Calculated properties

## HfS₂ [P4₂/nmc]
revPBE results
calculated smallest valence-to-conduction band gap at the same k-point: 0.759 eV

## InP₃O₉ [Cc]
r2SCAN meta-GGA results
calculated smallest valence-to-conduction band gap at the same k-point: 5.458 eV

## LaYAl₂O₆ [P4/mmm]
PW91 results
calculated smallest valence-to-conduction band gap at the same k-point: 3.550 eV

## SbBr₃ [C2/m], -2.4% [100] uniaxial strain, lateral dimensions fixed
r2SCAN+D4 results
calculated smallest valence-to-conduction band gap at the same k-point: 2.454 eV